Computed values

According to PBE+D3, monoclinic ordered AlP0.5As0.5(010) (space group Cm) (7.9 Å slab) (remark: doubtful: it includes the strain energy of another functional's geometry) has a surface energy of 1.01 J/m².
At the r2SCAN level, 4H hexagonal silver(0001) (7.1 Å slab) shows a surface energy of 0.89 J/m². Experimentally, Ag (Fm-3m) has a mean surface energy of 1.14 J/m².